Calculated properties

compound	symmetry	case	method	remark	result
Sn3SeTe2(11-20) surface	P-3m1, No. 164	4.4 Å thick layer	GGA-PBEsol	-	VBM depth below vacuum 4.72 eV
NbCoCu	Imma	-	MACE-MPA-0 (machine-learned potential)	-	E_form -0.02 eV/atom
GaInNAs(11-20) surface	P3m1, No. 156	7.5 Å thick layer	optB86b-vdW	-	VBM depth below vacuum 5.20 eV
Mo2Ga5	P4/mbm	(100) surface, 13.7 Å film	DFT-LDA	-	near-Fermi-level density of states (DOS, window half-width ≈ 0.2 eV) 0.565 states/eV per atom
delta-tungsten mononitride(11-20) surface	P-6m2, No. 187	4.3 Å thick layer	GGA-PBEsol	-	near-Fermi-level density of states (DOS, window half-width ≈ 0.2 eV) 0.659 states/eV per atom
2H-Si0.5Ge0.5(10-10) surface	-	d_slab = 10.2 Å, hydrogen termination	GGA-PBE	doubtful: it includes the strain energy of another functional's geometry	surface energy referenced to the bulk and molecular H2 0.226 J m⁻²
Al9Pt2(001) surface	P21/c, No. 14	13.2 Å thick layer	GGA-PBEsol	-	workfunction 4.42 eV
Zr3CN	R3c, No. 161	S_C, 12.5% S doping	GGA-PBE	-	near-Fermi-level density of states (DOS, window half-width ≈ 0.4 eV) 0.586 states/eV per atom